According to rev-vdW-DF2 with HSE06 band edges, interstitial Cl in cristobalite-like GeSe2 in I-42d (with the pure elements as reservoirs) (remark: a lower state may be missing; not checked against measurements) has a formation energy ΔEf with the Fermi level at the center of the bandgap of 0.52 eV and a defect charge state q (EF at midgap) of 1 e. At the r2SCAN with HSE06 band edges level, Ni on Pb's site in tetragonal PbTiO3 in P4mm (with the pure elements as reservoirs) (remark: not checked against measurements) shows a formation energy ΔEf with the Fermi level at the center of the bandgap of 1.18 eV and a defect charge state q (EF at midgap) of 0.00 e. At the rev-vdW-DF2 with HSE06 band edges level, a Sb dopant on a Si site in beta-MoSi2 (using elemental reference phases for the atomic chemical potentials) (remark: an unsure finite-size correction; not checked against measurements) shows a formation energy ΔEf with the Fermi level at the center of the bandgap of 3.10 eV and a defect charge state q (EF at midgap) of 1 e. At the HSE06 level, interstitial F in zinc-blende GaAs in F-43m (with the pure elements as reservoirs) (remark: a lower state may be missing; not checked against measurements) shows a formation energy ΔEf with the Fermi level at the center of the bandgap of -1.86 eV, a defect charge state q (EF at midgap) of -1 e, a formation energy in the +1 charge state with the Fermi level at the valence band maximum of -1.57 eV and a formation energy in the -1 charge state with the Fermi level at the valence band maximum of -1.19 eV. At the HSE06 level, a B dopant on a Si site in zinc-blende GeSi (using elemental reference phases for the atomic chemical potentials) (remark: not checked against measurements) shows a formation energy ΔEf with the Fermi level at the center of the bandgap of 0.76 eV, a defect charge state q (EF at midgap) of -1 e and a formation energy in the -1 charge state with the Fermi level at the valence band maximum of 1.31 eV. According to r2SCAN with HSE06 band edges, interstitial Na in diamond-cubic Ge in Fd-3m (with the pure elements as reservoirs) (remark: an unsure finite-size correction; a lower state may be missing; not checked against measurements) has a formation energy ΔEf with the Fermi level at the center of the bandgap of 1.04 eV and a defect charge state q (EF at midgap) of 1 e. At the r2SCAN with HSE06 band edges level, a Zr dopant on a C site in 4H-SiC in P6_3mc (Wyckoff site 2a, coordination number 4 with Si ligands, mean distance 1.89 Å, each chemical potential equal to the energy per atom of the pure element) (remark: not converged with the cell's size; not checked against measurements) shows a formation energy ΔEf with the Fermi level at the center of the bandgap of 8.54 eV and a defect charge state q (EF at midgap) of 2 e. At the HSE06 level, a W dopant on a Ca site in α-CaF2 (using elemental reference phases for the atomic chemical potentials) (remark: a hybrid suits this metal reservoir poorly; not checked against measurements) shows a formation energy ΔEf with the Fermi level at the center of the bandgap of 6.44 eV, a defect charge state q (EF at midgap) of 2 e, a formation energy in the +4 charge state with the Fermi level at the valence band maximum of -7.96 eV, a formation energy in the +3 charge state with the Fermi level at the valence band maximum of -6.26 eV, a formation energy in the +2 charge state with the Fermi level at the valence band maximum of -3.00 eV and a formation energy in the +1 charge state with the Fermi level at the valence band maximum of 2.76 eV. At the HSE06 level, the Li interstitial in α-TeO2 in P4_12_12 (using elemental reference phases for the atomic chemical potentials) (remark: a lower state may be missing; not checked against measurements) shows a formation energy ΔEf with the Fermi level at the center of the bandgap of -1.93 eV, a defect charge state q (EF at midgap) of 1 e and a formation energy in the +1 charge state with the Fermi level at the valence band maximum of -4.03 eV. According to rev-vdW-DF2 with HSE06 band edges, a Ge dopant on a Mo site in 2H-MoSe2 (using elemental reference phases for the atomic chemical potentials) (remark: not checked against measurements) has a formation energy ΔEf with the Fermi level at the center of the bandgap of 3.96 eV and a defect charge state q (EF at midgap) of -1 e. At the rev-vdW-DF2 with HSE06 band edges level, a Ca dopant on an In site in Al7InN8 in Cm (chemically ordered alloy, elemental reservoirs (Δμi = 0 for all species)) (remark: not checked against measurements) shows a formation energy ΔEf with the Fermi level at the center of the bandgap of -0.27 eV and a defect charge state q (EF at midgap) of -1 e. At the r2SCAN+rVV10 with HSE06 band edges level, Mo on Cd's site in wurtzite CdS in P63mc (with the pure elements as reservoirs) (remark: not checked against measurements) shows a formation energy ΔEf with the Fermi level at the center of the bandgap of 1.77 eV and a defect charge state q (EF at midgap) of 2 e. At the rev-vdW-DF2 with HSE06 band edges level, the Ar interstitial in B4 ZnO (using elemental reference phases for the atomic chemical potentials) (remark: a lower state may be missing; not checked against measurements) shows a formation energy ΔEf with the Fermi level at the center of the bandgap of 5.21 eV and a defect charge state q (EF at midgap) of 0.00 e. At the r2SCAN+rVV10 with HSE06 band edges level, a Ge dopant on a S site in 3R-MoS2 (Wyckoff site 3a, coordination number 3 with Mo ligands, mean distance 2.40 Å, each chemical potential equal to the energy per atom of the pure element) (remark: not checked against measurements) shows a formation energy ΔEf with the Fermi level at the center of the bandgap of 2.90 eV and a defect charge state q (EF at midgap) of -1 e. According to r2SCAN with HSE06 band edges, the Al interstitial in wurtzite InN in P6_3mc (using elemental reference phases for the atomic chemical potentials) (remark: an unsure finite-size correction; a lower state may be missing; not checked against measurements) has a formation energy ΔEf with the Fermi level at the center of the bandgap of -1.41 eV and a defect charge state q (EF at midgap) of 3 e. At the HSE06 level, a Be dopant on a B site in cubic BN (using elemental reference phases for the atomic chemical potentials) (remark: not checked against measurements) shows a formation energy ΔEf with the Fermi level at the center of the bandgap of 0.49 eV, a defect charge state q (EF at midgap) of -1 e, a formation energy in the 0 charge state with the Fermi level at the valence band maximum of 2.91 eV and a formation energy in the -1 charge state with the Fermi level at the valence band maximum of 3.38 eV.